crystal  system  method  remark  result
a-In-Zn-O (cation ratio In:Zn = 1:1)  O atom (bonded to 3 In and 1 Zn; 2.45 Å from the defect) at interstitial H (charge -1; as H on metal; nearest metals Zn at 1.6 Å, Zn at 1.7 Å, In at 3.3 Å, Zn at 3.5 Å and In at 3.6 Å)  LAK on r2SCAN geometries  such values missed their lab check; a learned potential made the glass; usually not the lowest form at this charge  quadrupole coupling C_Q of ¹⁷O 1.31 MHz
amorphous In-Ga-Zn oxide (In:Ga:Zn = 2:1:2)  O atom (bonded to 2 In and 1 Ga; to 2 In, 1 Ga and 1 Zn without the defect; 3.37 Å from the defect) at interstitial H (charge -1; as H on metal; nearest metals In at 1.8 Å, In at 2.2 Å, Ga at 2.7 Å, Zn at 2.8 Å and Ga at 2.9 Å)  HSE06 on r2SCAN geometries  such values missed their lab check; a learned potential made the glass; usually not the lowest form at this charge  quadrupole coupling C_Q of ¹⁷O 2.70 MHz
amorphous In-Ga-Zn-O (In:Ga:Zn = 3:2:1)  O atom (bonded to 3 In and 1 Zn at 1.93 to 2.55 Å), pristine, quenched model 6  HSE06 on r2SCAN geometries  such values missed their lab check; a learned potential made the glass  quadrupole coupling C_Q of ¹⁷O 3.50 MHz
a-In-Ga-O (cation ratio In:Ga = 1:1)  O atom (bonded to 3 In and 1 Ga at 1.84 to 2.32 Å), pristine, quenched model 6  DFT (r2SCAN)  such values missed their lab check; a learned potential made the glass  quadrupole coupling C_Q of ¹⁷O 2.66 MHz; field-gradient asymmetry η 0.48
amorphous In-Ga-Zn-O (In:Ga:Zn = 3:1:1)  O atom (bonded to 3 In and 1 Zn at 2.09 to 2.19 Å), pristine, quenched model 6  DFT (r2SCAN)  such values missed their lab check; a learned potential made the glass  quadrupole coupling C_Q of ¹⁷O -1.81 MHz; field-gradient asymmetry η 0.46
amorphous In-Ga-Zn oxide (In:Ga:Zn = 2:3:1)  O atom (bonded to 1 Ga and 2 Zn; 3.84 Å from the defect) at an O vacancy (charge 0; the missing O was bonded to 2 Ga and 1 Zn; nearest metals Ga at 1.6 Å, Ga at 1.7 Å, Zn at 2.7 Å, Ga at 3.4 Å and Zn at 3.5 Å)  DFT (r2SCAN)  such values missed their lab check; a learned potential made the glass  quadrupole coupling C_Q of ¹⁷O 4.48 MHz; field-gradient asymmetry η 0.49
a-In-Ga-O (cation ratio In:Ga = 1:5)  O atom (bonded to 3 Ga at 1.84 to 1.95 Å), pristine, quenched model 6  DFT (r2SCAN)  such values missed their lab check; a learned potential made the glass  quadrupole coupling C_Q of ¹⁷O 5.46 MHz; field-gradient asymmetry η 0.17
amorphous InGaZnO₄ with a low mass density of 5.24 g cm⁻³  O atom (bonded to 2 Ga and 1 Zn; 3.98 Å from the defect) at an O vacancy (charge +2; the missing O was bonded to 1 In and 2 Ga; nearest metals Ga at 2.0 Å, In at 2.6 Å, Zn at 2.8 Å, Ga at 2.8 Å and Ga at 3.2 Å)  DFT (r2SCAN)  such values missed their lab check; a learned potential made the glass; includes a lasting rearrangement of the glass; the sign means little, as η is near 1  quadrupole coupling C_Q of ¹⁷O 5.26 MHz; field-gradient asymmetry η 0.95
amorphous Ga-Zn oxide (Ga:Zn = 2:1)  O atom (bonded to 2 Ga and 1 Zn; 2.73 Å from the defect) at an O vacancy (charge +2; the missing O was bonded to 2 Ga and 1 Zn; nearest metals Ga at 2.3 Å, Ga at 2.5 Å, Ga at 2.6 Å, Zn at 3.1 Å and Ga at 3.4 Å)  LAK on r2SCAN geometries  such values missed their lab check; a learned potential made the glass  quadrupole coupling C_Q of ¹⁷O 5.56 MHz
a-Ga-Zn-O (cation ratio Ga:Zn = 1:2)  O atom (bonded to 4 Zn; 3.63 Å from the defect) at an O vacancy holding two H (charge 0; as two H on metals; the missing O was bonded to 4 Zn; nearest metals Zn at 1.6 Å, Zn at 1.8 Å, Zn at 2.3 Å, Zn at 2.6 Å and Zn at 3.4 Å)  DFT (r2SCAN)  such values missed their lab check; a learned potential made the glass  quadrupole coupling C_Q of ¹⁷O 3.00 MHz; field-gradient asymmetry η 0.47
a-Ga-Zn-O (cation ratio Ga:Zn = 5:1)  O atom (bonded to 2 Ga and 1 Zn; 3.53 Å from the defect) at an O vacancy (charge +2; the missing O was bonded to 3 Ga; nearest metals Ga at 1.8 Å, Ga at 1.9 Å, Ga at 2.6 Å, Ga at 3.2 Å and Ga at 3.3 Å)  DFT (r2SCAN)  such values missed their lab check; a learned potential made the glass; includes a lasting rearrangement of the glass  quadrupole coupling C_Q of ¹⁷O 6.09 MHz; field-gradient asymmetry η 0.22
amorphous In-Ga-Zn-O (In:Ga:Zn = 5:1:3)  O atom (bonded to 3 In; to 4 In without the defect; 3.39 Å from the defect) at interstitial H (charge +1; as a hydroxyl; nearest metals Ga at 2.3 Å, In at 2.5 Å, Ga at 2.8 Å, In at 2.9 Å and Zn at 3.0 Å)  LAK on r2SCAN geometries  such values missed their lab check; a learned potential made the glass; includes a lasting rearrangement of the glass  quadrupole coupling C_Q of ¹⁷O 4.03 MHz
a-In-Zn-O (cation ratio In:Zn = 5:1)  O atom (bonded to 2 In and 1 Zn at 1.93 to 2.10 Å), pristine, quenched model 6  HSE06 on r2SCAN geometries  such values missed their lab check; a learned potential made the glass  quadrupole coupling C_Q of ¹⁷O 5.63 MHz
non-crystalline Ga₂O₃  O atom (bonded to 2 Ga at 1.79 to 1.83 Å), pristine, quenched model 5  DFT (r2SCAN)  such values missed their lab check; a learned potential made the glass  quadrupole coupling C_Q of ¹⁷O 5.49 MHz; field-gradient asymmetry η 0.86
a-In-Zn-O (cation ratio In:Zn = 1:2)  O atom (bonded to 1 In and 3 Zn; 3.06 Å from the defect) at an O vacancy with one H 4.2 Å away (charge -1; as H on metal; the missing O was bonded to 2 In and 2 Zn; the metals nearest to the vacant site are In at 1.6 Å, Zn at 2.0 Å, Zn at 2.5 Å, In at 3.1 Å and Zn at 3.3 Å)  DFT (r2SCAN)  such values missed their lab check; a learned potential made the glass; it may ionize in a larger cell; metals trap two of the electrons, and in HSE06 such forms are almost never as stable as charge +1  quadrupole coupling C_Q of ¹⁷O -1.72 MHz; field-gradient asymmetry η 0.52
amorphous In-Ga-Zn-O (In:Ga:Zn = 3:1:2)  O atom (neighbours Zn at 2.04 Å (which has 5 O), In at 2.10 Å (5 O), In at 2.18 Å (5 O), In at 2.28 Å (5 O); 2.36 Å from the defect) at an O vacancy (charge +2; the missing O was bonded to 4 In; nearest metals In at 2.3 Å, In at 2.4 Å, In at 2.5 Å, In at 2.6 Å and Ga at 3.5 Å)  HSE06 on r2SCAN geometries  such values missed their lab check; a learned potential made the glass  quadrupole coupling C_Q of ¹⁷O 4.03 MHz; field-gradient asymmetry η 0.50